[DFT-PBEsol] Nb2Ga5Pd (C222): compression modulus = 148 GPa
[optB88-vdW] NaLiH2Se2 (P1): calculated energy band gap = 2.66 eV
[DFT-HSE06] chalcopyrite ZnSiSb2: lattice parameter along the a axis = 6.080 Å, cell length c = 11.94 Å, crystallographic density D_x = 5.071 g/cm³, average nearest-neighbour interatomic distance = 2.603 Å, smallest first-neighbour distance of zinc = 2.645 Å, d_max from Zn to its first coordination shell = 2.645 Å
[MACE-MPA-0 (machine-learned potential)] CoAlSi (P21/m), at 9 GPa (remark: without LO-TO splitting): highest phonon wavenumber at q = 0 (without LO–TO splitting) = 458 cm^-1
[rVV10] TiZrSSe3 (P3m1), same cell size and shape as TiMoSSe3: density of states N(E) averaged over approximately E_F ± 0.2 eV = 0.347 states/eV per atom
[vdW-DF3-opt1] Hf2NbV5S12 (P1), ε_biax = +3.6% in the (001) plane, all other strains zero: calculated energy band gap = 0.43 eV
[HSEsol] Y2RuCoZn (Imm2): cell volume per atom = 18.4 Å3/atom
[DFT-HSE06] CuBOSe (Cc), at 1.5 GPa: calculated smallest valence-to-conduction band gap at the same k-point = 2.632 eV
[PET-OMAD-S (machine-learned potential)] Be4SeTe3 (P-4m2), at 6 GPa: lowest optical phonon frequency at Γ (imaginary shown as negative) = 75.38 cm^-1, directionally averaged lattice thermal conductivity κ_L at 300 K = 61.56 W m⁻¹ K⁻¹, lattice contribution to the thermal conductivity normal to the c axis at 300 K = 66.49 W m⁻¹ K⁻¹, lattice contribution to the c-axis thermal conductivity at 300 K = 51.69 W m⁻¹ K⁻¹, Tr(κ_L)/3 at 300 K with zero isotopic mass variance = 84.28 W m⁻¹ K⁻¹
[DFT-r2SCAN] Mo2SiGe (Cmmm), on the lattice of Ti2SiGe: average nearest-neighbour interatomic distance = 2.590 Å, mean distance between the molybdenum site and the 12 closest atoms = 2.798 Å
[DFT-PBEsol] Al2GaPO7 (Cm): cell volume per atom = 10.5 Å3/atom
[r²SCAN+D3(BJ)] CaAu2Te2 (P-3m1): calculated energy band gap = 0.00 eV
[DFT-PBEsol] CdHg6Te7 (R3m): compression modulus = 42 GPa
[DFT-PBEsol] Ba3Be2As4 (C2/m) (remark: without LO-TO splitting): highest phonon wavenumber at q = 0 (without LO–TO splitting) = 430 cm^-1
[DFT-HSE06] K2Mg2Si2O7 (P-31m): lowest optical phonon frequency at Γ (imaginary shown as negative) = 128.0 cm^-1
[HSEsol+SOC] Pd2CdZn6 (P-62m): density of states N(E) averaged over approximately E_F ± 0.2 eV = 0.219 states/eV per atom
[r²SCAN-L] HfSnPtS6 (P3m1): calculated energy band gap = 0.98 eV
[HSE06+BSE] K2H2S (I4/mmm): lowest direct exciton binding energy = 1.243 eV, lowest optically allowed excitonic transition energy = 3.514 eV, index of refraction at 589 nm (excitons included) = 2.065
[MACE-MPA-0 (machine-learned potential)] K2SeO4 (I4/mmm): lowest optical phonon frequency at Γ (imaginary shown as negative) = -365.3 cm^-1
[rMGGAC] InTeS (Cmcm), at 4.5 GPa: calculated energy band gap = 0.00 eV
[DFT-r2SCAN] tetragonal rutile SnO2, +1.6% axial strain along [110] at fixed cross-section: total energy per atom referenced to zero strain = 3.880 meV per atom, tension-positive uniaxial stress = 6.280 GPa
[r²SCAN-L] ScAgCd2 (Fm-3m), same cell size and shape as ScAgZn2: density of states N(E) averaged over approximately E_F ± 0.2 eV = 0.365 states/eV per atom, ⟨v_F⟩ = 5.973 10⁵ m/s
[DFT-HSE06] Ti6Nb3NiPd2 (Cmmm), +3.38% shear strain between [100] and [001]: calculated energy band gap = 0.00 eV
[DFT-PBEsol] Ti2Mn2Ru (R-3m): density of states N(E) averaged over approximately E_F ± 0.2 eV = 1.302 states/eV per atom, spin polarization near the Fermi level = 25.38 %, arithmetic mean of the Voigt and Reuss shear moduli = 54.65 GPa, Hill-averaged Young's modulus = 150.6 GPa, elastic tensor component C11 = 264.1 GPa, elastic tensor component C12 = 172.7 GPa